Simulation summary

formula  space group  case  theory  remark  result  lab value
Cs2PbSnI6  P4/m  -3.6% biaxial strain in the (001) plane  PBE  -  hole mass (harmonic mean over directions) 0.107 m_e  -
TaMoS₄  -  2D sheet  PBEsol  -  density of states within about 0.2 eV of the Fermi level 0.443 states/eV per atom  -
ScInY2O6  R3  -  PBEsol  -  electron effective mass 0.47 electron masses  -
gamma′-Fe₄C  -  -  MACE-MPA-0 (machine-learned potential)  -  shear modulus (Hill average) 103.5 GPa; Young's modulus (Hill average) 270.3 GPa; elastic constant C11 404.4 GPa; elastic constant C12 144.8 GPa; elastic constant C44 88.95 GPa  -
WZ InAs  -  -  SevenNet-l3i5+D3(BJ) (machine-learned potential)  -  bulk modulus 54 GPa  InAs (zincblende, F-43m): bulk modulus = 60 GPa
PtPdSi₂  Pmn2₁  -1.2% [100] uniaxial strain  revPBE  -  volume 15.4 Å³ per atom  -
PtCu  Cmmm  -  PBEsol  doubtful: it includes the strain energy of another functional's geometry  formation energy -0.06 eV per atom  -
PdAgSn₈  C222  -  PBE  -  volume 25.6 Å³ per atom  -
Cs4MnGe2O7  P-1  -  PBE+U  -  largest spin moment on one atom 4.570 μB  -
ordered Hf₀.₂₅Ti₀.₇₅O₂  C222  -  SCAN  -  electron effective mass 0.72 electron masses  -
Pb₂Ge  Fm3̄m  -  PBEsol  without LO-TO splitting  highest zone-center phonon 112 cm⁻¹  -
cubic BaSnO₃  Pm3̄m  -  PBE  -  calculated band gap 0.50 eV  band gap = 3.0 eV (perovskite, approximate)